First-principles data

When substitutional N on an O site near the amorphous HfO$_2$/amorphous In$_2$O$_3$ interface (within non-crystalline In$_2$O$_3$, 0.6 Å from interface no. 1) is calculated with TASK (remark: one site in one model; a metastable level in HSE06; the glass itself may hold the carrier; includes a wider rearrangement of the stack; a lower state of another sort isn't counted; the same calculation in HSE06 missed its lab check), the transition level above valence band of amorphous In2O3 (+5/+4) is 1.49 eV.